Computed values

We ran r2SCAN on tetragonal Ta2Pd (P4/nmm) and found that its bulk modulus B_0 is 210 GPa.
We ran r2SCAN on rhombohedral La2Am (R-3m) and found that its La–Am nearest-neighbor distance is 3.67 Å.
We ran r2SCAN + SOC on HgMoO4 (C2/c) and found that its spin-splitting energy ΔE (VB) is 0.00 meV, its α (VB spin splitting) is 0.00 eV Å, its spin-orbit-induced spin splitting in the conduction band is 0.00 meV and its spin-splitting strength α in the conduction band is 0.00 eV Å.
We ran r2SCAN on hexagonal Sr2CaAg6 (P6/mmm) and found that its nearest-neighbour spacing d(Ag–Ag) is 2.73 Å, its Ca–Ag nearest-neighbor distance is 3.35 Å and its Sr–Ag nearest-neighbor distance is 3.38 Å.